First-principles data

Interstitial Zr in θ-Al2O3 in C2/m (in the lowest form on its migration path) was studied in r2SCAN meta-GGA (remark: a rival form or path lies close; not checked against measurements), where its relaxation volume ΔV_rel of the +2 charge state, Fermi energy at the valence band edge equals 25.0 Å3 and its charge-state +2 relaxation volume, Fermi level pinned to the conduction band edge equals 39.4 Å3. The Ir_{Ga} defect in GaAs (ground-state structure at each charge state q) was studied in DD-r2SCAN (remark: the spin is unsure), where its V_rel (q = 0) equals -2.0 Å3, its minimum dE_f/dε over defect orientations for biaxial tensile strain in the (001) plane, charge state 0 equals -59 meV/%, its maximum dE_f/dε over defect orientations for biaxial tensile strain in the (001) plane, charge state 0 equals 45 meV/%, its lowest slope of formation energy vs. tensile strain among defect orientations, uniaxial stress along [110], charge 0 equals -29 meV/% and its strain derivative of the defect formation energy for uniaxial stress along [110] (tensile strain positive), charge state 0, maximum over defect orientations equals 22 meV/%. Within DD-r2SCAN, Ti_{In}-Mg_{In} in bixbyite In2O3 in Ia-3 (ground-state structure at each charge state q) (remark: not checked against measurements) is found to have a V_rel (q = 0) of -11.8 Å3, a minimum dE_f/dε over defect orientations for biaxial tensile strain in the (001) plane, charge state 0 of 127 meV/%, a maximum dE_f/dε over defect orientations for biaxial tensile strain in the (001) plane, charge state 0 of 148 meV/%, a lowest slope of formation energy vs. tensile strain among defect orientations, uniaxial stress along [110], charge 0 of 37 meV/% and a strain derivative of the defect formation energy for uniaxial stress along [110] (tensile strain positive), charge state 0, maximum over defect orientations of 59 meV/%. Within HSE06 hybrid DFT, N_{i}-Sc_{Ga} in GaN (ground-state structure at each charge state q) (remark: not checked against measurements) is found to have a V_rel (q = 0) of 15.8 Å3, a dE_f/dε for biaxial strain in the (001) plane, tension positive, q = 0 of -382 meV/%, a lowest slope of formation energy vs. tensile strain among defect orientations, uniaxial stress along [100], charge 0 of -165 meV/% and a strain derivative of the defect formation energy for uniaxial stress along [100] (tensile strain positive), charge state 0, maximum over defect orientations of -62 meV/%. Within DD-r2SCAN, V_{As}-Be_{Al} in AlAs (ground-state structure at each charge state q) (remark: not checked against measurements) is found to have a V_rel (q = 0) of -21.2 Å3, a dE_f/dε for biaxial strain in the (001) plane, tension positive, q = 0 of 108 meV/%, a lowest slope of formation energy vs. tensile strain among defect orientations, uniaxial stress along [110], charge 0 of 19 meV/% and a strain derivative of the defect formation energy for uniaxial stress along [110] (tensile strain positive), charge state 0, maximum over defect orientations of 87 meV/%. Within r2SCAN meta-GGA, He at a vacancy trap on the Ru sublattice of RuSi in Pm-3m (He with 8 Si and 6 Ru neighbors) (remark: rough, from a coarse k-mesh) is found to have a trace of the relaxation volume tensor of -1.9 Å3. Zn on Si's site next to interstitial Cr in diamond cubic Si in Fd-3m (in its lowest form at each charge) was studied in DD-r2SCAN, where its V_rel (q = 0) equals 8.4 Å3, its minimum dE_f/dε over defect orientations for biaxial tensile strain in the (001) plane, charge state 0 equals -85 meV/%, its maximum dE_f/dε over defect orientations for biaxial tensile strain in the (001) plane, charge state 0 equals -26 meV/%, its lowest slope of formation energy vs. tensile strain among defect orientations, uniaxial stress along [110], charge 0 equals -51 meV/% and its strain derivative of the defect formation energy for uniaxial stress along [110] (tensile strain positive), charge state 0, maximum over defect orientations equals 13 meV/%. S_{O}-In_{Hf} in monoclinic HfO2 in P2_1/c (ground-state structure at each charge state q) was studied in r2SCAN meta-GGA (remark: not checked against measurements), where its relaxation volume ΔV_rel of the -1 charge state, Fermi energy at the valence band edge equals 9.2 Å3, its charge-state -1 relaxation volume, Fermi level pinned to the conduction band edge equals 8.3 Å3, its sensitivity of the defect formation energy to biaxial tensile strain in the (001) plane, charge state -1, electron chemical potential at the VBM equals -309 meV/% and its dE^f/dε under [100] uniaxial tension, charge state -1, E_F = E_V equals -75 meV/%. H trapped at a vacancy of Ti in TiTaN2 in I41/amd (H next to 1 N, host N displaced off the lattice sites) was studied in r2SCAN meta-GGA (remark: the real crystal is probably full of vacancies, unlike this ideal one; rough, from a coarse k-mesh), where its trace of the relaxation volume tensor equals -1.8 Å3. Within DD-r2SCAN, H_{i}-Mg_{Si} in 4H-SiC (ground-state structure at each charge state q) (remark: not checked against measurements) is found to have a relaxation volume ΔV_rel of the -1 charge state, Fermi energy at the valence band edge of 10.1 Å3, a charge-state -1 relaxation volume, Fermi level pinned to the conduction band edge of 9.7 Å3, a sensitivity of the defect formation energy to biaxial tensile strain in the (001) plane, charge state -1, electron chemical potential at the VBM of -268 meV/%, a dE_f/dε for uniaxial stress ∥ [100] (ε > 0 in tension, q = -1, E_F = E_VBM, min. over orientations) of -116 meV/% and a strain coefficient of the formation energy (tension positive) for uniaxial loading along [100] with free lateral relaxation, most positive over orientations, charge -1, Fermi level at E_V of -102 meV/%. Diffusion of interstitial sulfur in RhSi in Pnma (kick-out of Si by S, highest saddle for diffusion along [010], S coordinated by 3 Si and 4 Rh, host Si atoms displaced from their lattice sites) was studied in r2SCAN meta-GGA (remark: rough, from a coarse k-mesh), where its trace of the relaxation volume tensor equals 20.7 Å3. The O_{i} defect in CoSi2 in Fm-3m (stablest site, O surrounded by 2 Si atoms, host Co shifted off lattice sites) was studied in r2SCAN meta-GGA (remark: rough, from a coarse k-mesh), where its trace of the relaxation volume tensor equals 8.7 Å3. Within DD-r2SCAN, H_{i}-Be_{Ga} in β-Ga2O3 (ground-state structure at each charge state q) (remark: not checked against measurements) is found to have a V_rel (q = 0) of -5.9 Å3, a dE_f/dε for biaxial strain in the (001) plane, tension positive, q = 0 of 113 meV/% and a dE_f/dε (uniaxial stress ∥ [100], tensile ε > 0, q = 0) of 1 meV/%. Within r2SCAN meta-GGA, Li on Be's site next to a vacancy of O in wurtzite BeO in P63mc (in its lowest form at each charge) (remark: not checked against measurements) is found to have a V_rel (q = 0) of 4.1 Å3, a dE_f/dε for biaxial strain in the (001) plane, tension positive, q = 0 of -101 meV/%, a lowest slope of formation energy vs. tensile strain among defect orientations, uniaxial stress along [100], charge 0 of -46 meV/% and a strain derivative of the defect formation energy for uniaxial stress along [100] (tensile strain positive), charge state 0, maximum over defect orientations of -34 meV/%. The N_{Se} defect in ZnSe (ground-state structure at each charge state q) was studied in r2SCAN meta-GGA (remark: not checked against measurements), where its relaxation volume ΔV_rel of the -1 charge state, Fermi energy at the valence band edge equals -29.4 Å3, its charge-state -1 relaxation volume, Fermi level pinned to the conduction band edge equals -40.0 Å3, its sensitivity of the defect formation energy to biaxial tensile strain in the (001) plane, charge state -1, electron chemical potential at the VBM equals 99 meV/% and its dE^f/dε under [110] uniaxial tension, charge state -1, E_F = E_V equals 50 meV/%. Ti on Zn's site in zinc-blende ZnS in F-43m (in its lowest form at each charge) was studied in HSE06 hybrid DFT (remark: not checked against measurements), where its V_rel (q = 0) equals 7.6 Å3, its dE_f/dε for biaxial strain in the (001) plane, tension positive, q = 0 equals -29 meV/% and its dE_f/dε (uniaxial stress ∥ [110], tensile ε > 0, q = 0) equals -15 meV/%.